{"compound": "the gas-phase dissociative ionization e⁻ + GeFCl → GeCl + F⁺ + 2 e⁻", "method": "CCSD(T)//ωB97X-D3(BJ)", "remark": "not checked against measurements", "thermodynamic threshold (T = 0 K) [eV]": 22.77}
{"compound": "RhSi", "space_group": "Pnma", "system": "B interstitial", "method": "PBEsol + defect scattering theory", "remark": "not checked against measurements; only the initial slope, as a whole at.% may add far less; may not be converged with the cell's size", "average residual resistivity per at.% over crystal directions, dilute limit [μΩ cm per at.%]": 130}
{"compound": "interstitial H in amorphous InGaZnO4", "system": "mean over samples", "method": "DD-PBE0 + transition-state theory with r2SCAN prefactors", "remark": "a learned potential made the glass; the activation energy is too high, to judge by measurements", "diffusion activation energy of the defect (charge state +1, 100–400 °C) [eV]": 1.32}
{"compound": "an O vacancy in amorphous In-Ga-Zn oxide (In:Ga:Zn = 3:1:2)", "system": "mean over sites", "method": "HSE06 hybrid DFT", "remark": "a learned potential made the glass; not checked against measurements", "Em,min for one vacancy hop, q = +2 [eV]": 0.62}